Calculated properties

ScIn2Al (space group P4/mmm) / PET-OMAD-S (machine-learned potential) / elastic constant C44: 37.04 GPa / Poisson's ratio (Hill average): 0.281 / longitudinal speed of sound in a polycrystal: 4.337 km/s / transverse speed of sound in a polycrystal: 2.393 km/s / elastic Debye temperature: 291.2 K
La4PdAg3 (space group P4/mmm) / MACE-MPA-0 (machine-learned potential) / elastic constant C44: 15.37 GPa / Poisson's ratio (Hill average): 0.361 / longitudinal speed of sound in a polycrystal: 3.070 km/s / transverse speed of sound in a polycrystal: 1.430 km/s / elastic Debye temperature: 159.2 K
Ca2MgNSb (space group P4/mmm) / DFT (LDA) / elastic constant C44: 71.10 GPa / Poisson's ratio (Hill average): 0.177 / longitudinal speed of sound in a polycrystal: 6.205 km/s / transverse speed of sound in a polycrystal: 3.888 km/s / elastic Debye temperature: 472.3 K
Ir5Co3 (space group P4/mmm) / SevenNet-l3i5 (machine-learned potential) / elastic constant C44: 209.3 GPa / Poisson's ratio (Hill average): 0.307 / longitudinal speed of sound in a polycrystal: 4.916 km/s / transverse speed of sound in a polycrystal: 2.592 km/s / elastic Debye temperature: 365.1 K